compound, space group, case, functional, remark, formation energy from the elements [eV per atom]
Ti4PbSb, P-6m2, -, MS2, doubtful: it includes the strain energy of another functional's geometry, -0.28
LaY4In5, P4/mmm, -, DFT (r2SCAN), -, -0.63
PbHg2ZnTe4, R3m, -, PET-MAD-S 1.6 (machine-learned potential), -, -0.21
In2Se5, Cc, -, rev-vdW-DF2, -, -0.33
Re2MoTe6, C2/m, -, vdW-DF2, -, 0.13
HfTi3Mo2Ge4, Amm2, -, DFT-PBEsol, -, -0.62
Hf3PtSe8, P1, P1 order, PET-OMAD-S+D3(BJ) (machine-learned potential), doubtful: a label or description may not fit the structure that was computed, -1.00
CrFe2Te4, C2/m, -, MACE-MPA-0 (machine-learned potential), -, -0.06